Simulation summary

Formula, Space group, Method, Remark, Energy of mixing from LiSe8 and LiS8 in the C2/m structure [meV/atom]
LiSe₃S₅, P1, HSEsol, doubtful: it includes the strain energy of another functional's geometry, 16.90